DFT results

| Formula | System | Theory | Remark | Energy of the heaped or upright form less the flat-lying form [eV] |
|---|---|---|---|---|
| a 6-atom Co cluster on bare TiN(100) | unreacted with the surface | r²SCAN+rVV10 | this method missed its lab check | -0.81 |